PBEsol predicts that the Cu_Ni defect in Ba3 Ca1 Ni1 [R-3m, No. 166] (1 in 7) has a density of states within about 0.4 eV of the Fermi level of 0.919 states/eV per atom.